DFT results

Crystal, Symmetry, Case, experiment, Functional, Remark, Result
Nb3B2, "P4/mbm, tetragonal", -, -, DFT (r2SCAN), -, average volume per atom 12.7 Å^3/atom
AgBiO2, "P2_1/m, monoclinic", (001) slab, -, DFT (r2SCAN), -, surface energy per unit area 0.15 J/m^2
In2SiSe, I-42d, -, -, DFT (r2SCAN), -, shear modulus 23 GPa; E 61 GPa
perovskite BaZrS3, Pnma, (100) surface, -, r2SCAN+rVV10, -, surface energy per unit area 0.73 J/m^2
HfZn2Al, P4/mmm, (211) surface, -, DFT (r2SCAN), -, electron work function 3.98 eV
In4Sb3P, "Pmm2, orthorhombic", -, -, "the study of doping limits (r2SCAN+rVV10, against HSE06's band edges)", -, n-type doping limit below the conduction band minimum -0.82 eV; VBM-referenced Fermi energy at the hole-doping limit -0.60 eV; doping limit (lesser of n-type and p-type) -0.82 eV
La7Ag8ZrO16, "Cm, monoclinic", -, -, DFT (r2SCAN), -, density ρ 6.04 g/cm³; E_hull (compound itself excluded from the hull) 118 meV/atom; cohesion energy 5.51 eV atom⁻¹
Ca3ZnO, Pm-3m, -, -, r2SCAN+rVV10, -, bulk modulus B_0 53 GPa
Ca7MgZn8O16, "Cm, monoclinic", (100) slab, -, DFT (r2SCAN), -, surface energy per unit area 1.03 J/m^2
Ca2Ir2Si, "C2/c, monoclinic", (11-1) slab, -, "the study of a molecule's splitting in DFT (r2SCAN, on a path from the gas that only a learned potential relaxed)", on (11−1), kinetic barrier to dissociative adsorption of H2 gas with the r2SCAN meta-GGA 0 eV
HgF2, Fm-3m, -, -, DFT (r2SCAN), -, theoretical band gap 1.48 eV
TbPd2Ge, "Pnma, orthorhombic", -, -, DFT (r2SCAN), -, shear modulus 45 GPa; E 121 GPa
HfTe5, "Cmcm, orthorhombic", -, -, r2SCAN+rVV10, -, ΔH_f -0.50 eV atom⁻¹
Nb4Cu3, P6/mmm, -, -, DFT (r2SCAN), -, density ρ 8.78 g/cm³; E_hull (compound itself excluded from the hull) 29 meV/atom; cohesion energy 5.31 eV atom⁻¹; DOS(E_F) 0.83 per eV per atom
Sr2CuO3, Immm, -, -, r2SCAN+rVV10, -, density ρ 5.55 g/cm³; E_hull (compound itself excluded from the hull) -35 meV/atom; cohesion energy 5.14 eV atom⁻¹
TiZnGa2, "P4/mmm, tetragonal", (212) slab, -, DFT (r2SCAN), -, surface energy per unit area 1.41 J/m^2
ZrS2, "R-3m, rhombohedral", -, "ZrS2 (C6, P-3m1): band gap = 1.68 eV (indirect)", hybrid DFT (HSE06), -, theoretical minimum direct energy gap 2.39 eV; theoretical E_gap with SO coupling 1.74 eV
HoSc2Fe9, "R-3m, rhombohedral", (01-12) slab, -, DFT (r2SCAN), -, surface energy per unit area 1.99 J/m^2
CrB-type TaB, -, (130) slab, -, r2SCAN+rVV10, -, surface energy per unit area 4.03 J/m^2
Cs2P3, "Fmmm, orthorhombic", (001) slab, -, r2SCAN+rVV10, -, surface energy per unit area 0.32 J/m^2
Sc2Mg4Co, I4/mmm, -, -, DFT (r2SCAN), -, bulk modulus B_0 53 GPa
Fe3AlC, R-3m, (10-11) surface, -, DFT (r2SCAN), "on the FeAl side of (10−11), N next to Al and Fe, H to Fe", "E_FS(NH3 dissociation, adjacent fragments, r²SCAN) -1.30 eV"
Nb2CAs MAX phase, -, "(10-10) slab, slab: large", -, "BEEF-vdW, on RPBE's structures", -, adsorption energy ΔE_H calculated with the BEEF-vdW functional 0.16 eV
Cu2AgSn, "P6_3/mmc, hexagonal", (21-30) slab, -, DFT (r2SCAN), -, electron work function 4.53 eV